Calculations on breakdown of SiCl(CH3)2 already adsorbed on cobalt (0001) into SiClCH3* and CH3* with r2SCAN+rVV10//rev-vdW-DF2 (remark: not checked against measurements) yield a ΔE_r (each adsorbed species calculated separately) of -0.02 eV.